When the neutral V_Ag defect (site 2 of 5) in Ag5Al7 (space group Pm) (24-atom cell, Al-rich) is calculated with vdW-DF3-opt2 (remark: doubtful: it includes the strain energy of another functional's geometry), the defect formation enthalpy ΔHf is 0.49 eV.
We ran vdW-DF2 on the (001) surface of ZnSb2 (space group P21/c) (8.6 Å film) and found that its ionization potential (IP) is 4.53 eV.